Computed values

Mg segregated at the Σ5 (210)[001] symmetric tilt grain boundary in fcc Ir, substituted for the most compressed Ir atom, one solute atom per 0.83 nm² of grain boundary
functional: DFT-r2SCAN
remark: this method missed its lab check
segregation energy relative to a substitutional site in bulk Ir (negative = favorable segregation): -0.06 eV

Cl at the Ir(111)/TiN(111) coincidence interface with N-terminated TiN, Γ = 1/1.02 atoms/nm², 16:13 interface supercell, twisted by 13.9°, TiN lattice strained 0.8% and 0.8%
functional: RPBE
remark: not checked against measurements; an idealized interface, with no sites tried inside the TiN
energy change on moving the solute from a substitutional site in bulk Ir to the most stable segregation site: -3.78 eV